Calculated properties

| crystal | symmetry | case | theory | result |
|---|---|---|---|---|
| MgHgZn2Te2Se2 | C2 | - | PBEsol | average electron effective mass 0.08 m_0 |
| (11-20)-oriented CdZn₃Te₄ surface | R3m | 8.7 Å thick film | HISS | electron affinity χ 3.19 eV |